| Crystal | Space group | System | Method | Remark | Result |
|---|---|---|---|---|---|
| CaTe2O5 | C2/c | - | WC | - | calculated Eg^dir 3.270 eV |
| EuMg2AgSi | I4mm | - | SevenNet-0 (machine-learned potential) | - | shear modulus (VRH average) 18.13 GPa; VRH-averaged elastic modulus E 48.13 GPa; C11 64.91 GPa; C12 31.78 GPa; C13 36.91 GPa; C33 82.29 GPa |
| thallium arsenic selenide | R3m, #160 | +2.25% uniaxial deformation along [1-100], cell otherwise fixed | rev-vdW-DF2 | - | strain energy 1.254 meV/atom; longitudinal stress in uniaxial tension (+) or compression (−) 0.559 GPa |
| Cd₄Mg₂SeTe₅ | Cm, #8 | - | PBEsol | - | average electron effective mass 0.10 m_e |
| Ta₃VCo₂ | Fmm2, #42 | uniaxially strained by +0.5% along [001] | r²SCAN+SOC | - | electronic density of states near the Fermi level (within about 0.2 eV) 0.892 states/eV per atom |
| TeSe | P63/mmc | - | PBEsol | - | bulk elastic modulus 59 GPa |
| Zr₄PSe₅ | C2/m, #12 | (001) in-plane biaxial strain of +0.8% | r2SCAN | - | calculated energy band gap 0.0 eV |
| Y₅AgSe₈ | I-4, #82 | +2.25% shear, axes [001] and [100] | HSE12s | - | onset of the high-absorption region (α ≥ 10/μm) 2.996 eV; 589 nm reflectivity 26.64 %; n at 589 nm 3.134; extinction coefficient κ (λ = 589 nm) 0.000; n at 193 nm 1.959; extinction coefficient κ (λ = 193 nm) 2.003 |
| fcc Ar | Fm-3m | at 6 GPa | HSE06+D3 | - | mean atomic volume 25 Å3/atom |
| ordered HgSe₀.₅S₀.₅ | P-4m2, #115 | - | r2SCAN | - | mean atomic volume 28 Å3/atom |
| ScMn₃Au₁₂ | P4/mmm, #123 | - | PBEsol | not the ground state | magnetic moment 0.8 μB per atom |
| Al₂B₃P₄As | R3m, #160 | - | PBEsol | - | E_form -0.2 eV atom⁻¹ |